First-principles data

Task: estimate the HSE06 ΔSCF on r2SCAN+rVV10 geometries result for a Cl atom (bonded to Ta; one of 3 alike) of intact adsorbed TaCl5 on a-HfO<sub>2</sub> (6.7 F/nm²) (0.84 nm⁻² coverage) (remark: its lab check passed, but had no case like this; one small patch, and a learned potential made the glass; the surface is metastable, as it has a lower form).
Answer: Cl 2p3/2 binding energy (referenced to the vacuum level of the adsorbate-free surface, calibrated to one measured line) 205.64 eV

Task: estimate the hybrid DFT (HSE06) result for O interstitial in amorphous In-Ga-Zn-O (In:Ga:Zn = 4:2:3) (averaged across sites) (remark: a learned potential made the glass; not checked against measurements; it may sooner change its charge at some sites; a lower hop is often missed; the sites that gave a value needn't be typical).
Answer: lowest single-hop barrier (charge -2, the spare oxide ion moves on) 0.64 eV

Task: estimate the DFT (r2SCAN) result for a Ga atom (bonded to 4 O; 2.15 Å from the defect) at an O vacancy (charge +2; the missing O was bonded to 2 Ga and 1 Zn; nearest metals Ga at 2.1 Å, Ga at 2.5 Å, Zn at 2.6 Å, Ga at 2.9 Å and Ga at 3.3 Å) in a-GaZnO (Ga:Zn = 5:1) (remark: not checked against measurements; a learned potential made the glass; includes a lasting rearrangement of the glass; without the cell's charged background, about 0.2 eV higher per unit of positive charge; with the core hole its sign may differ).
Answer: initial-state Ga 1s core-level binding energy shift relative to the Ga average in the defect-free film -0.13 eV and initial-state gallium 1s core-electron binding energy minus that of the same atom without the defect 0.20 eV

Q: What does rev-vdW-DF2 give for CH<sub>3</sub>CH<sub>2</sub>OH(a) → CH<sub>3</sub>CHOH(a) + H(a) on the Mo(110) surface with a preadsorbed oxygen density of 10.7 atoms/nm² (slab area 1.12 × 10⁻¹⁴ cm² per cell) (remark: this method missed its lab check on clean surfaces' barriers; the layer has a lower arrangement that the search missed; any barrier to entering the layer is left out)?
A: The transition-state level on the energy profile, with the gas-phase reactant as zero is 0.04 eV.

Q: What does TASK on r2SCAN geometries give for hexagonal wurtzite CdSe (P6₃mc) containing 4.9×10²⁰ Ga per cm³ on Cd sites, 2.78% of them (neutral dopants in a periodic supercell, lattice constants fixed at the undoped r2SCAN+rVV10 values, without SOC) (remark: not checked against measurements)?
A: The shift of the valence band maximum on doping, referenced to the host atomic cores is -0.034 eV, the Bloch spectral weight of the VB edge is 96 %, the Ga contribution to the valence band maximum is 0.1 %, the ΔE<sub>CBM</sub> (doped minus undoped, host cores aligned) is -0.163 eV, the Bloch character retained by the conduction band edge is 92 % and the CBM weight on Ga is 6.7 %.

Q: What does DFT (PBEsol) give for the band of the C-C stretch of CH3 bonded to C (the 3rd highest in wavenumber of 3 such; 2 modes per cell) at the reacting site after the step N-H* + Mo(NtBu)2(NMe2)2 → N-Mo(NtBu)2(NMe2)* + HNMe2 on β-Si<sub>3</sub>N<sub>4</sub>(0001) with 6.0 NH<sub>2</sub>/nm² and 6.0 NH/nm² (computational cell 1.5 nm² in area) (remark: not checked against measurements; the product may have lower forms; rough, from few k-points)?
A: The absolute IR intensity A per cell (E ∥ surface, both directions summed) is 32 km/mol.

Task: estimate the r2SCAN ΔSCF on r2SCAN+rVV10 geometries result for an F atom (bonded to 2 In of the surface; one of 2 alike) of reacted ClF3 (split into Cl (on In and P), 2 × F (on In) and F (on P)) on bare InP(110) (coverage 0.68 per nm²) (remark: not checked against measurements; other products may be lower).
Answer: F 1s chemical shift referenced to gas-phase ClF<sub>3</sub>, mean of 3 F bonded to Cl -4.14 eV, initial-state effect on the fluorine 1s binding-energy shift with respect to F bound to Cl in gas-phase ClF<sub>3</sub>, an average over 3 such atoms -2.12 eV and final-state (screening) contribution to the F 1s binding-energy shift relative to F bonded to Cl in gaseous ClF<sub>3</sub>, averaged over 3 such atoms -2.02 eV

Q: What does DFT (r2SCAN) give for a defect pair of Ga-site Mn and Ga-site Si in alpha-gallium nitride (charge 0, Cs symmetry, local vibrational mode: the 4th highest of 8, mainly a stretch of N-Si) (remark: may lie within the host's longitudinal optical band)?
A: The squared amplitude of the normalised mass-weighted eigenvector on one N atom at a distance of 1.79 Å from the defect Si is 0.51 and the fractional contribution of the defect's silicon atom to the kinetic energy of the mode is 0.15.